DFT results

[r²SCAN+rVV10] luzonite-type In0.25Ga0.75As: As 4s electron count per atom (filled states) = 1.4, VBM-referenced center of mass of the occupied As 4s partial DOS = -10.93 eV, As 4p electron count per atom (filled states) = 3.7, VBM-referenced center of mass of the occupied As 4p partial DOS = -2.96 eV
[r2SCAN] Mg2AgAl [Cmcm]: Ag 4d electron count per atom (filled states) = 9.8, centroid of the occupied Ag 4d PDOS (EF = 0) = -5.89 eV, Al 3p electron count per atom (filled states) = 3.1, centroid of the occupied Al 3p PDOS (EF = 0) = -3.41 eV
[r²SCAN+rVV10] C32H26N2O2S4 [P-1]: C 2p electron count per atom (filled states) = 2.7, VBM-referenced center of mass of the occupied C 2p partial DOS = -5.57 eV, H 1s electron count per atom (filled states) = 0.7, VBM-referenced center of mass of the occupied H 1s partial DOS = -6.00 eV, O 2p electron count per atom (filled states) = 4.6, VBM-referenced center of mass of the occupied O 2p partial DOS = -4.65 eV
[r²SCAN+rVV10] VSnS3 [Pnma]: Sn 5s electron count per atom (filled states) = 1.7, centroid of the occupied Sn 5s PDOS (EF = 0) = -5.64 eV, Sn 5p electron count per atom (filled states) = 1.8, V 3d electron count per atom (filled states) = 3.7, centroid of the occupied V 3d PDOS (EF = 0) = -2.16 eV, S 3p electron count per atom (filled states) = 4.6
[r2SCAN] Ti2BaF11 [Ima2]: Ba 5p electron count per atom (filled states) = 6.0, VBM-referenced center of mass of the occupied Ba 5p partial DOS = -8.22 eV, Ti 3d electron count per atom (filled states) = 1.7, VBM-referenced center of mass of the occupied Ti 3d partial DOS = -2.82 eV, F 2p electron count per atom (filled states) = 5.5, VBM-referenced center of mass of the occupied F 2p partial DOS = -1.73 eV
[r2SCAN] Sm2Fe17N3 [R-3m]: Sm 5d electron count per atom (filled states) = 2.3, centroid of the occupied Sm 5d PDOS (EF = 0) = -2.69 eV, Fe 3d electron count per atom (filled states) = 6.7, centroid of the occupied Fe 3d PDOS (EF = 0) = -2.67 eV, N 2p electron count per atom (filled states) = 4.3, centroid of the occupied N 2p PDOS (EF = 0) = -5.40 eV
[r2SCAN] Rh2FeGa [P4/mmm]: Ga 4p electron count per atom (filled states) = 2.3, centroid of the occupied Ga 4p PDOS (EF = 0) = -4.42 eV
[r²SCAN+rVV10] CaKSbI6 [P312]: K 3p electron count per atom (filled states) = 6.0, VBM-referenced center of mass of the occupied K 3p partial DOS = -12.93 eV, Sb 5s electron count per atom (filled states) = 2.0, VBM-referenced center of mass of the occupied Sb 5s partial DOS = -7.88 eV, Sb 5p electron count per atom (filled states) = 2.4, I 5p electron count per atom (filled states) = 5.5
[r²SCAN+U+rVV10] MnZn2Br6 [Ibam]: Zn 3d electron count per atom (filled states) = 10, VBM-referenced center of mass of the occupied Zn 3d partial DOS = -5.62 eV, Mn 3d electron count per atom (filled states) = 5.2, VBM-referenced center of mass of the occupied Mn 3d partial DOS = -2.85 eV, Br 4p electron count per atom (filled states) = 5.6, VBM-referenced center of mass of the occupied Br 4p partial DOS = -1.62 eV
[r2SCAN] RuAg3O4 [P4122]: Ag 4d electron count per atom (filled states) = 9.8, VBM-referenced center of mass of the occupied Ag 4d partial DOS = -2.64 eV, Ru 4d electron count per atom (filled states) = 5.6, VBM-referenced center of mass of the occupied Ru 4d partial DOS = -4.12 eV, O 2p electron count per atom (filled states) = 4.9, VBM-referenced center of mass of the occupied O 2p partial DOS = -3.63 eV
[r2SCAN] MnGe2Te2F2 [P-4m2]: Mn 3d electron count per atom (filled states) = 5.4, VBM-referenced center of mass of the occupied Mn 3d partial DOS = -3.59 eV, Ge 4s electron count per atom (filled states) = 1.9, VBM-referenced center of mass of the occupied Ge 4s partial DOS = -7.46 eV, Ge 4p electron count per atom (filled states) = 1.3, VBM-referenced center of mass of the occupied Ge 4p partial DOS = -4.81 eV
[r²SCAN+rVV10] EuRuB [P4/nmm]: Eu 5d electron count per atom (filled states) = 1.4, centroid of the occupied Eu 5d PDOS (EF = 0) = -1.99 eV, Eu 4f electron count per atom (filled states) = 6.8, centroid of the occupied Eu 4f PDOS (EF = 0) = -0.40 eV, Ru 4d electron count per atom (filled states) = 7.2, centroid of the occupied Ru 4d PDOS (EF = 0) = -2.84 eV
[r2SCAN] GaRuCu2 [P4/mmm]: Cu 3d electron count per atom (filled states) = 9.7, centroid of the occupied Cu 3d PDOS (EF = 0) = -3.02 eV, Ru 4d electron count per atom (filled states) = 7.6, centroid of the occupied Ru 4d PDOS (EF = 0) = -2.50 eV, Ga 4s electron count per atom (filled states) = 1.2, centroid of the occupied Ga 4s PDOS (EF = 0) = -7.45 eV
[r²SCAN+rVV10] VPtTe2 [P21/c]: Pt 5d electron count per atom (filled states) = 9.0, centroid of the occupied Pt 5d PDOS (EF = 0) = -3.94 eV, V 3d electron count per atom (filled states) = 3.9, centroid of the occupied V 3d PDOS (EF = 0) = -1.81 eV, Te 5s electron count per atom (filled states) = 1.9, centroid of the occupied Te 5s PDOS (EF = 0) = -11.66 eV
[r2SCAN] HfAm6O12 [R-3]: Am 6d electron count per atom (filled states) = 1.2, centroid of the occupied Am 6d PDOS (EF = 0) = -4.53 eV, Am 5f electron count per atom (filled states) = 6.1, centroid of the occupied Am 5f PDOS (EF = 0) = -1.15 eV, Hf 5d electron count per atom (filled states) = 1.7, centroid of the occupied Hf 5d PDOS (EF = 0) = -4.73 eV
[r²SCAN+rVV10] BiLa2N [P4/nmm]: Bi 6p electron count per atom (filled states) = 3.8, centroid of the occupied Bi 6p PDOS (EF = 0) = -1.47 eV, N 2p electron count per atom (filled states) = 3.9, centroid of the occupied N 2p PDOS (EF = 0) = -2.47 eV
[r2SCAN] Ba2Ag(PO4)2 [C2/m]: O 2p electron count per atom (filled states) = 5.1, VBM-referenced center of mass of the occupied O 2p partial DOS = -3.14 eV
[r²SCAN+rVV10] Tl4Ce3MnSe8 [R-3m]: Tl 6s electron count per atom (filled states) = 1.9, centroid of the occupied Tl 6s PDOS (EF = 0) = -4.74 eV, Tl 6p electron count per atom (filled states) = 0.9, Ce 5d electron count per atom (filled states) = 1.9, Ce 4f electron count per atom (filled states) = 1.2, centroid of the occupied Ce 4f PDOS (EF = 0) = -0.46 eV
[r²SCAN+rVV10] ScCuSrTe3 [P21/m]: Te 5p electron count per atom (filled states) = 4.9, VBM-referenced center of mass of the occupied Te 5p partial DOS = -2.91 eV
[r2SCAN] SnIn3Cu [C2/m]: Cu 3d electron count per atom (filled states) = 9.7, centroid of the occupied Cu 3d PDOS (EF = 0) = -3.48 eV, In 5s electron count per atom (filled states) = 1.3, centroid of the occupied In 5s PDOS (EF = 0) = -4.90 eV, In 5p electron count per atom (filled states) = 1.8, centroid of the occupied In 5p PDOS (EF = 0) = -3.48 eV
[r2SCAN] Zr4MgSc [P21/m]: Sc 3d electron count per atom (filled states) = 1.8, centroid of the occupied Sc 3d PDOS (EF = 0) = -1.19 eV, Zr 4d electron count per atom (filled states) = 3.2, centroid of the occupied Zr 4d PDOS (EF = 0) = -1.29 eV
[r2SCAN] RhMgDy4 [F-43m]: Dy 5d electron count per atom (filled states) = 2.2, centroid of the occupied Dy 5d PDOS (EF = 0) = -1.45 eV, Rh 4d electron count per atom (filled states) = 8.4, centroid of the occupied Rh 4d PDOS (EF = 0) = -2.78 eV
[r²SCAN+rVV10] FeC6O2N6H8 [C2/m]: Fe 3d electron count per atom (filled states) = 6.1, VBM-referenced center of mass of the occupied Fe 3d partial DOS = -3.11 eV, C 2p electron count per atom (filled states) = 2.2, VBM-referenced center of mass of the occupied C 2p partial DOS = -6.61 eV, O 2p electron count per atom (filled states) = 4.5, VBM-referenced center of mass of the occupied O 2p partial DOS = -6.29 eV
[r2SCAN] In2Mg6Ca [P4/mmm]: In 5s electron count per atom (filled states) = 1.5, centroid of the occupied In 5s PDOS (EF = 0) = -5.63 eV, In 5p electron count per atom (filled states) = 3.4, centroid of the occupied In 5p PDOS (EF = 0) = -1.98 eV